DFT results

Q: What does GGA-PBEsol give for Ga2AlAsN2 (Pm) (remark: doubtful: the result may have an error that comes from the set-up or the analysis)?
A: The N–neighbour distance averaged over the 4 closest atoms is 2.027 Å.

Task: estimate the GGA-PBEsol result for Ga2AlN3 (#6).
Answer: N–neighbour distance averaged over the 4 closest atoms 1.931 Å

Task: estimate the GGA-PBE result for InGaAl2PN3 (#6).
Answer: N–neighbour distance averaged over the 4 closest atoms 2.091 Å and P–neighbour distance averaged over the 4 closest atoms 2.360 Å

Task: estimate the GGA-PBE result for In2Ga4AsN5 (#8).
Answer: N–neighbour distance averaged over the 4 closest atoms 2.092 Å and As–neighbour distance averaged over the 4 closest atoms 2.380 Å